First-principles data

w-AlN, zinc replacing aluminum (Zn_Al), 1 out of 24 by vdW-DF-cx (remark: doubtful: it includes the strain energy of another functional's geometry) => substitution energy E_sub 4.36 eV
Hg1 Sn1 Ta6 (space group Pm3̄) by RPBE (remark: doubtful: it includes the strain energy of another functional's geometry) => E_form 0.18 eV atom⁻¹
Si1 Sn2 (space group Imma) by r²SCAN => unit-cell edge length a 4.333 Å, unit-cell parameter b 4.375 Å, lattice parameter c 18.75 Å
Co2 Mn1 P2 W1 (space group Pmn2₁), (100)-oriented surface, film thickness 3.5 Å by SevenNet-l3i5 (machine-learned potential) => surface energy 2.14 J m⁻²